Simulation summary

Crystal; Symmetry; System; Functional; Remark; Surface energy γ [J m⁻²]
RbLi2BiCl6(11-20) surface; R-3, no. 148; 9.9 Å film; SevenNet-l3i5 (machine-learned potential); -; 0.14
CaPtAl(10-10) surface; P-62m, no. 189; 5.9 Å film; r²SCAN; -; 1.04
CdSnHg2Se4(110) surface; Pmn21, no. 31; 11.4 Å film; N12; doubtful: it includes the strain energy of another functional's geometry; 0.02
InAlPSb(11-20) surface; R3m, no. 160; 6.3 Å film; PBEsol; -; 0.47